Computed values

ZnIrCa4 (space group C2/c), (001)-oriented surface, slab thickness = 5.5 Å / DFT (LDA) / WF: 1.64 eV
CoBa2N2, slab model of the (001) surface, film thickness ~13 Å, plane indexed on the ordered lattice / DFT (LDA) / WF: 1.70 eV
La6PAs5 (space group C2/m), (010)-oriented surface, slab thickness = 6.5 Å / DFT-PBEsol / WF: 3.40 eV
HgI2, Al substituting for Hg in a sheet, 1 in 8 / DFT (r2SCAN) (remark: doubtful) / WF: 4.80 eV
WV2Si2 (space group P4/mbm), (100)-oriented surface, slab thickness = 19.3 Å / DFT-PBEsol / WF: 4.72 eV
HfZrSbAs (space group P-6m2), (11-20) surface, 5.8 Å film / DFT (r2SCAN) / WF: 4.11 eV
Al2CuPtTi2 (space group P-6m2), (11-20)-oriented surface, slab thickness = 8.7 Å / MS-B86bl / WF: 4.56 eV
BiPt2Y2 (space group P4/mbm), (100)-oriented surface, slab thickness = 11.8 Å / BEEF-vdW / WF: 3.65 eV
AuPd2Sc3Mg3, slab model of the (10-10) surface, ca. 12 Å thick, in the ordered crystal's own setting, outermost Mg sites occupied by In / hybrid DFT (HSE06) / WF: 3.73 eV
ThCr2Si2-type Ru2BaAs2 (space group I4/mmm), (101)-oriented surface, slab thickness = 7.8 Å / DFT-PBEsol / WF: 4.24 eV
AlTa (space group P6_3/mmc), (10-10)-oriented surface, slab thickness = 12.6 Å / HISS / WF: 4.44 eV
IrMoTi3 (space group Cmcm), (001)-oriented surface, slab thickness = 6.6 Å / hybrid DFT (HSE06) / WF: 4.55 eV
ZnPt4Sc5 (space group P4/mmm), (110)-oriented surface, slab thickness = 9.4 Å / DFT-PBEsol / WF: 3.71 eV
TaSiTe (space group P4/nmm), 2D sheet, number of layers: 2 / DFT (LDA) / WF: 4.48 eV
SnPd5Se2 (space group I4/mmm), 2D sheet, number of layers: 2 / r2SCAN+D3(BJ) / WF: 5.01 eV
SnGa2ZnSr (space group Imm2), (100)-oriented surface, slab thickness = 6.7 Å / DFT (r2SCAN) / WF: 4.04 eV
AlTaTi, slab model of the (10-10) surface, with a thickness of about 8 Å / WC / WF: 3.95 eV
AlCuPt (space group P-3m1), (11-20)-oriented surface, slab thickness = 8.5 Å / hybrid DFT (HSE06) (remark: doubtful) / WF: 4.97 eV
GeSSe, As_{Se} in a sheet, x_As = 12.5% / DFT-PBEsol (remark: doubtful) / WF: 4.09 eV
Ga3Ni2Ru (space group P4/mmm), (101)-oriented surface, slab thickness = 8.4 Å / hybrid DFT (HSE06) / WF: 4.52 eV
CaMg5Sn6 (space group C2/m), (010) surface, 21.5 Å film / DFT (r2SCAN) / WF: 3.81 eV
ordered Zr0.5Ti0.5As (space group P6_3mc), (11-20)-oriented surface, slab thickness = 7.4 Å / DFT (r2SCAN) / WF: 4.22 eV
InAgPdHf (space group F-43m), (110)-oriented surface, slab thickness = 4.7 Å / r2SCAN+rVV10 / WF: 4.23 eV
Al4Mo (space group I4/m), (110)-oriented surface, slab thickness = 9.3 Å / TM / WF: 4.10 eV